DFT results

With HSE06 hybrid DFT, we obtain for substitutional S on the P site (7-fold site) in Sc2Ru12P7 [P-6] (1 out of 14) a ΔE_sub of 0.96 eV. With MACE-MPA-0 (machine-learned potential), we obtain for Zr substituting for Ti in TiW2 [Fd-3m] (1 in 8) a ΔE_sub of -0.64 eV. With DFT (PBEsol), we obtain for substitutional Pb on the Mg site in MgZr2In [P4/mmm] (1 out of 8) a ΔE_sub of -0.33 eV. With DFT-LDA, we obtain for Ta substituting for Zr in rock-salt ZrN [Fm-3m] (1 in 27) (remark: doubtful: it includes the strain energy of another functional's geometry) a ΔE_sub of 1.75 eV. Calculations on substitutional Cl on the Se site (site 1 of 3) in Bi3AsSe3 [P21/m] (1 out of 12) with rSCAN (remark: doubtful: it includes the strain energy of another functional's geometry) yield a ΔE_sub of -0.73 eV. Calculations on substitutional P on the Se site (site 2 of 4) in Cd5Hg3S4Se4 [R3m] (1 out of 12) with HSE06 hybrid DFT yield a ΔE_sub of 1.81 eV. With DFT (PBEsol), we obtain for substitutional In on the Cd site (next to 4 Te) in Cd4ZnSeTe4 [I-4m2] (1 out of 20) (remark: doubtful) a ΔE_sub of 0.82 eV. Calculations on substitutional As on the Se site in TiSnS3Se [Imm2] (1 out of 6) with r2SCAN meta-GGA yield a ΔE_sub of 1.36 eV. Calculations on P substituting for N in Ti3Zn3N [Fd-3m] (1 in 4) with HSE06 hybrid DFT yield a ΔE_sub of 1.55 eV. Calculations on substitutional Pb on the Ga site in K2LiGaAs2 [Cmce] (1 out of 4) with r2SCAN+rVV10 yield a ΔE_sub of 1.50 eV. Calculations on substitutional Li on the Ag site in AgAlS2 [P3m1] (1 out of 9) with DFT-LDA (remark: doubtful: it includes the strain energy of another functional's geometry) yield a ΔE_sub of -2.28 eV. Calculations on Cl substituting for Se (site 1 of 2) in 4Hb-TaSe2 [P63/mmc] (1 in 24) with rVV10 yield a ΔE_sub of -0.85 eV. Calculations on substitutional Zn on the Ga site in CaPd2Ga3 [P6/mmm] (1 out of 18) with DFT (PBEsol) yield a ΔE_sub of 0.18 eV. With optB88-vdW, we obtain for substitutional Sc on the Y site (next to 2 Ir and 4 Te) in Y4IrTe3 [Cmmm] (1 out of 16) (remark: doubtful: it includes the strain energy of another functional's geometry) a ΔE_sub of 0.45 eV. Calculations on Sr substituting for Y (site 1 of 2) in Y6PAs5 [C2/m] (1 in 18) with r2SCAN meta-GGA yield a ΔE_sub of 1.68 eV. Calculations on Ba substituting for Sr (10-fold site) in Sr4OCl6 [P63mc] (1 in 16) with DFT-LDA (remark: doubtful: it includes the strain energy of another functional's geometry) yield a ΔE_sub of 0.04 eV. Calculations on substitutional Cl on the Se site in MoCu3Se4 [P-43m] (1 out of 16) with DFT (PBEsol) yield a ΔE_sub of 0.79 eV. Calculations on Au substituting for Ag in PtAgBi6 [R-3] (1 in 4) with HSE06 hybrid DFT yield a ΔE_sub of -0.48 eV. Calculations on substitutional As on the P site (site 2 of 2) in HgP2 [Cm] (1 out of 24) with rVV10 yield a ΔE_sub of 0.08 eV. Calculations on Ta substituting for W in WP2 [C2/m] (1 in 12) with BEEF-vdW (remark: doubtful: it includes the strain energy of another functional's geometry) yield a ΔE_sub of -0.78 eV. With AM05, we obtain for substitutional Al on the Ga site in Hf2GaAs3 [P-4m2] (1 out of 8) (remark: doubtful: it includes the strain energy of another functional's geometry) a ΔE_sub of 0.06 eV. Calculations on substitutional Ga on the Ge site (site 1 of 2) in La8Ge5Bi [I-4] (1 out of 10) with r2SCAN+SOC yield a ΔE_sub of 0.97 eV. With r2SCAN+D3(BJ)-ATM, we obtain for substitutional Mg on the Al site (site 1 of 2) in Ga3Al2N4P [Cm] (1 out of 6) a ΔE_sub of 0.98 eV. With DFT (PBEsol), we obtain for substitutional Nb on the Ag site in chalcopyrite AgGaS2 (1 out of 8) a ΔE_sub of 1.72 eV.